Computed values

We ran r2SCAN+rVV10 on a (101) slab of In$_4$As$_3$Te (I$\bar{4}$2m, no. 121) (outermost layer In, subsurface As) and found that its E$_{vac}$ − E$_F$ is 4.0 eV.
We ran DFT (r2SCAN) on the (001) surface of Ti3CO2 (Fddd) (ending in Ti2O2 over Ti2CO) and found that its E$_{vac}$ − E$_F$ is 3.2 eV.
We ran DFT (r2SCAN) on a (031) slab of Cr$_8$P$_5$ (Amm2, no. 38) (outermost layer Cr, subsurface Cr and P) and found that its E$_{vac}$ − E$_F$ is 3.9 eV.
When a (001) slab of La$_6$SbP$_2$Te$_3$ (C2/m, no. 12) (outermost layer a half-occupied layer of Sb, subsurface La) is calculated with r2SCAN+rVV10, the E$_{vac}$ − E$_F$ is 3.8 eV.
We ran DFT (r2SCAN) on the (100) surface of B2 PdBe (Pm-3m) (ending in Be over Pd) and found that its E$_{vac}$ − E$_F$ is 3.2 eV.
We ran DFT (r2SCAN) on a (10$\bar{1}$1) slab of hexagonal BaVSe$_3$ (outermost layer a half-occupied layer of Se, subsurface V) and found that its E$_{vac}$ − E$_F$ is 5.6 eV.
When a (110) slab of Ag$_3$Sn$_2$Ge$_3$P$_6$ (I$\bar{4}$3m, no. 217) (outermost layer a half-occupied layer of Ag, subsurface Ge$_2$P$_3$) is calculated with DFT (r2SCAN), the E$_{vac}$ − E$_F$ is 5.1 eV.
When the (01-12) surface of Co3Ge2 (R-3m) (ending in Co over Ge) is calculated with DFT (r2SCAN), the E$_{vac}$ − E$_F$ is 4.6 eV.
When a (010) slab of La$_8$Nb$_7$O$_{22}$ (Ccc2, no. 37) (outermost layer a half-occupied layer of NbO$_2$, subsurface La$_2$O$_2$) is calculated with DFT (r2SCAN), the E$_{vac}$ − E$_F$ is 2.3 eV.
We ran DFT (r2SCAN) on a (11$\bar{2}$0) slab of Hf$_3$Ti$_3$NiSb$_2$ (P$\bar{6}$2m, no. 189) (outermost layer Ti, subsurface 2 Hf) and found that its E$_{vac}$ − E$_F$ is 3.7 eV.
We ran DFT (r2SCAN) on a (10$\bar{1}$1) slab of ordered Hf$_{0.25}$Zr$_{0.75}$Ru (R$\bar{3}$m, no. 166) (outermost layer a half-occupied layer of Hf, subsurface Ru) and found that its E$_{vac}$ − E$_F$ is 3.4 eV.
When the (01-12) surface of BiInS2 (R-3m) (ending in S over BiIn) is calculated with r2SCAN+rVV10, the E$_{vac}$ − E$_F$ is 4.6 eV.
We ran DFT (r2SCAN) on a (010) slab of NiSi$_2$P$_3$ (Imm2, no. 44) (outermost layer SiP, subsurface NiP) and found that its E$_{vac}$ − E$_F$ is 5.6 eV.
When a (001) slab of Y$_3$CoSi$_3$ (C2/m, no. 12) (outermost layer YSi, subsurface YSi) is calculated with DFT (r2SCAN), the E$_{vac}$ − E$_F$ is 3.0 eV.
We ran DFT (r2SCAN) on a (001) slab of Sc$_2$ZrZnN (P4/mmm, no. 123) (outermost layer Sc$_2$N, subsurface ZrZn) and found that its E$_{vac}$ − E$_F$ is 3.3 eV.
We ran DFT (r2SCAN) on the (101) surface of Zr3Al2 (P42/mnm) (ending in ZrAl over Zr) and found that its E$_{vac}$ − E$_F$ is 3.9 eV.